First-principles data

When cation-deficient wurtzite Zn0.67Mg0.33O with 2.08% of cation sites vacant to compensate Ti on 2.08% of cation sites (stress-free, one quasi-random Zn30Mg16TiO48 cell) is calculated with r²SCAN+rVV10 (remark: not checked against measurements), the √(C33^D/ρ) is 6.48 km s⁻¹.